{"formula": "rhodplumsite (Rh3Pb2S2)", "case": "-1.6% (0001) biaxial strain", "xc": "DFT (PBEsol)", "mean density of states in a window of roughly ±0.2 eV centred on E_F [states/eV per atom]": 0.484, "E_strained − E_unstrained [meV/atom]": 6.652, "mean in-plane normal stress in the tension-positive convention [GPa]": -3.728}
{"formula": "Cu5Ge", "sg": "C2/m", "case": "-3.6% (100) biaxial strain", "xc": "DFT (PBEsol)", "mean density of states in a window of roughly ±0.2 eV centred on E_F [states/eV per atom]": 0.301, "E_strained − E_unstrained [meV/atom]": 24.47, "mean in-plane normal stress in the tension-positive convention [GPa]": -9.042}